W2Mn7N9(001) surface (C2) by r2SCAN → vacuum work function 3.96 eV
CoWO7Se (P-1) by r2SCAN+U+rVV10 → formation energy from the elements -1.37 eV/atom
VSc2N3 (P-3m1) by r2SCAN → density 4.85 g/cm3, cohesive energy 6.37 eV/atom, electronic density of states at the Fermi level N(EF) 0.28 per eV per atom
VAlScFeN4 (R3m) by r2SCAN (remark: the magnetic order is undecided) → magnetic moment per atom 0.00 Bohr magnetons per atom
AlFeCr (P4/nmm) by r2SCAN → volume per atom 12.9 Å3/atom
SnIrZr2 (P2_1/c), spin-paired calculation by r2SCAN → density 9.73 g/cm3, cohesive energy 6.22 eV/atom, electronic density of states at the Fermi level N(EF) 0.524 per eV per atom
Fe5WB2(101) surface (I4/mcm) by r2SCAN → surface energy σ 1.98 J/m2
FeMnAs (Cmc2_1) by r2SCAN → formation energy from the elements -0.10 eV/atom
CuInZrTe4 (Pm) by r2SCAN+rVV10 → formation energy from the elements -0.51 eV/atom
Pt3NiCoMo2 (C2/m) by r2SCAN → formation energy from the elements -0.26 eV/atom
TiMnCu4O6 (Cm) by r2SCAN+U → magnetic moment per atom 0.00 Bohr magnetons per atom
CoW2Ti(211) surface (Fm-3m) by PBEsol → vacuum work function 3.98 eV